La6Pt4CuAuIn6 in P-62m by r2SCAN+rVV10+SOC (remark: doubtful: it includes the strain energy of another functional's geometry) → energy of mixing from La3Pt2CuIn3 and La3Pt2AuIn3 in the P-62m structure 1.321 meV/atom